Calculated properties

When polar orthorhombic (Pca21) HfO2 with Ce on 6.25% of the cation sites ((111) film at -2% biaxial strain, one quasi-random Hf30Ce2O64 cell, uniform polarization reversal with the polar and spacer layers swapping roles) is calculated with r2SCAN+rVV10, the mean travel of the anions relative to the cations is 0.576 Å and the effective charge of an anion over its travel is -1.95 e. When the polar Pca2₁ phase of Hf$_{0.5}$Zr$_{0.5}$O$_{2}$ with 6.25 cat.% Ge ((111) film at 0% biaxial strain, one quasi-random Hf15Zr15Ge2O64 cell, uniform polarization reversal with the polar and spacer layers swapping roles) is calculated with r2SCAN+rVV10, the mean travel of the anions relative to the cations is 0.481 Å and the effective charge of an anion over its travel is -1.93 e.